| Compound | Space group | Theory | Remark | Result | experiment |
|---|---|---|---|---|---|
| WS2 | R3m | HSE06+D3 | - | ΔEf -0.9 eV/atom | WS2 (P63/mmc): formation enthalpy = -62 kcal/mol (298 K) |
| Al2W2TeO12 | #35 | r2SCAN | - | calculated energy band gap 2.1 eV | - |
| VCr2AlC2 | #194 | time-dependent LDA | - | energy loss at the strongest EEL peak by time-dependent density functional theory 24.3 eV | - |
| Sm3Ga5SiO14 | #143 | r2SCAN | 4f moments left out | magnetic moment per atom 0.0 Bohr magnetons per atom | - |
| C49 TiSi2 | Cmcm | phonons alone in r2SCAN, at 300 K | - | r2SCAN electron mean free path at 300 K 14.2 nm | - |
| YTiTaO6 (yttrium titanium tantalate) | #14 | r2SCAN | without LO-TO splitting | top zone-centre optical mode 864 cm^-1 | - |
| BaSr | Pm-3m | r2SCAN | - | minimum plasma frequency over polarization directions 2.33 eV; integrated solar absorptance A_sol of an optically flat surface 39 %; LSPR quality factor −ε′/ε″ (λ = 633 nm) 1.14; R(633 nm) 65 %; T_vis (10 nm film) 60 % | - |
| Y2CO | #141 | r2SCAN | - | volumetric mass density 5.61 g/cm^3; signed distance to the hull of all other phases (positive above) -56 meV/atom; cohesive energy 6.64 eV/atom; total density of states (TDOS) at EF 0.03 per eV per atom | - |